compound & symmetry & system & theory & result \\
\hline
LiN₃Si₂ & - & film with its surfaces parallel to the (110) planes, ~9 Å thick, indexed on the ordered crystal's axes, outermost Li replaced by Na & DFT-PBE & mean distance to the nearest neighbour 1.787 Å; height between the outermost atoms 8.743 Å; distance from a replaced site to the nearest atom of the rest of the film 2.399 Å \\
(0001) Pd₂Rh surface & No. 164 & 20.2 Å slab & DFT-PBE & mean distance to the nearest neighbour 2.737 Å; distance between the film's outermost nuclei 17.95 Å; shortest distance between two atoms 2.729 Å \\
MnO₂ (manganese dioxide) & - & film with its surfaces parallel to the (100) planes, thickness ≈ 9 Å, Se substituted for the outermost O & DFT (LDA) & mean distance to the nearest neighbour 1.927 Å; height between the outermost atoms 9.820 Å; distance from a replaced site to the nearest atom of the rest of the film 2.379 Å \\
Ta & Im-3m & (111) surface, 6.6 Å film & DFT-PBEsol & mean distance to the nearest neighbour 2.676 Å; distance between the film's outermost nuclei 5.059 Å; shortest distance between two atoms 2.529 Å \\
(112̄0) AlGaP₂ surface & No. 156 & 5.8 Å slab & DFT-PBE & mean distance to the nearest neighbour 2.347 Å; distance between the film's outermost nuclei 4.257 Å; shortest distance between two atoms 2.314 Å \\
MoSSe & No. 186 & 2D form, 3-layer slab & PBE+D3(BJ) & mean distance to the nearest neighbour 2.445 Å; height between the outermost atoms 15.68 Å; mean spacing of the layers 6.217 Å \\
TiAl (titanium aluminide) & No. 187 & (112̄0) surface plane, 10.0 Å slab & DFT-PBEsol & mean distance to the nearest neighbour 2.731 Å; distance between the film's outermost nuclei 8.467 Å; shortest distance between two atoms 2.676 Å \\
(112̄0) CNTiV surface & No. 160 & 7.4 Å slab & DFT-PBEsol & mean distance to the nearest neighbour 1.957 Å; distance between the film's outermost nuclei 5.982 Å; shortest distance between two atoms 1.892 Å \\
(112̄0) CdHgSTe surface & No. 160 & 6.6 Å slab & DFT-PBEsol & mean distance to the nearest neighbour 2.558 Å; distance between the film's outermost nuclei 5.005 Å; shortest distance between two atoms 2.452 Å \\
Ag2ZnSiSe4 & I-4 & (100) surface, 9.0 Å film & DFT-PBE & mean distance to the nearest neighbour 2.369 Å; distance between the film's outermost nuclei 9.345 Å; shortest distance between two atoms 2.216 Å \\
Co (cobalt) & No. 225 & (111) surface plane, 22.1 Å slab & DFT-PBEsol & mean distance to the nearest neighbour 2.425 Å; distance between the film's outermost nuclei 19.92 Å; shortest distance between two atoms 2.398 Å \\
(111) L12 MnPt₃ surface & - & 8.9 Å slab & DFT (LDA) & mean distance to the nearest neighbour 2.669 Å; distance between the film's outermost nuclei 6.667 Å; shortest distance between two atoms 2.643 Å \\
HfZrO4 & Pc & (010) surface, 5.0 Å film & DFT-PBEsol & mean distance to the nearest neighbour 1.995 Å; distance between the film's outermost nuclei 4.179 Å; shortest distance between two atoms 1.947 Å \\
(112̄0) Li₂NbO₆Ta surface & No. 148 & 7.8 Å slab & DFT-PBE & mean distance to the nearest neighbour 1.909 Å; distance between the film's outermost nuclei 7.146 Å; shortest distance between two atoms 1.778 Å \\
(112̄0) GaGe₂V surface & No. 156 & 8.2 Å slab & DFT-PBEsol & mean distance to the nearest neighbour 2.506 Å; distance between the film's outermost nuclei 7.115 Å; shortest distance between two atoms 2.431 Å \\
GaIn₃Se₂Te₂ & No. 8 & 2D form, 2-layer slab & PBE+D3(BJ) & mean distance to the nearest neighbour 2.656 Å; height between the outermost atoms 14.26 Å; mean spacing of the layers 8.580 Å \\
ZnWO4 & P2/c & (001) surface, 5.0 Å film & DFT-PBE & mean distance to the nearest neighbour 1.808 Å; distance between the film's outermost nuclei 4.248 Å; shortest distance between two atoms 1.786 Å \\
In3PAsSb & P3m1 & (11-20) surface, 6.6 Å film & DFT-PBE & mean distance to the nearest neighbour 2.654 Å; distance between the film's outermost nuclei 5.327 Å; shortest distance between two atoms 2.546 Å \\
AsGeSe & No. 52 & 2D form, 1L & r2SCAN+D3(BJ) & mean distance to the nearest neighbour 2.390 Å; height between the outermost atoms 3.384 Å; lattice constant a 5.040 Å; lattice constant b 10.21 Å \\
(110) CoCuNi surface & No. 107 & 8.8 Å slab & DFT-PBE & mean distance to the nearest neighbour 2.436 Å; distance between the film's outermost nuclei 7.124 Å; shortest distance between two atoms 2.386 Å \\
(112̄0) CdCuSe₂ surface & No. 160 & 8.0 Å slab & DFT-PBEsol & mean distance to the nearest neighbour 2.387 Å; distance between the film's outermost nuclei 7.107 Å; shortest distance between two atoms 2.293 Å \\
(010) NbP₂Ta surface & No. 44 & 10.0 Å slab & DFT-PBE & mean distance to the nearest neighbour 2.481 Å; distance between the film's outermost nuclei 8.504 Å; shortest distance between two atoms 2.392 Å \\
HfSeSn₂Te₅ & - & 2D form & DFT-PBEsol & mean distance to the nearest neighbour 2.821 Å; height between the outermost atoms 3.974 Å; lattice constant a 3.847 Å; lattice constant b 21.38 Å; mean distance from Te to its 3 nearest neighbours 2.923 Å \\
SnSe₂ (tin diselenide) & No. 227 & (001) surface plane, 11.1 Å slab & DFT-PBE & mean distance to the nearest neighbour 2.694 Å; distance between the film's outermost nuclei 8.779 Å; shortest distance between two atoms 2.638 Å \\